Simulation summary

TiAgAl2 in P4/mmm / hybrid DFT (HSE06) / electronic DOS in a window of about ±0.4 eV centered on the Fermi energy 0.355 states/eV per atom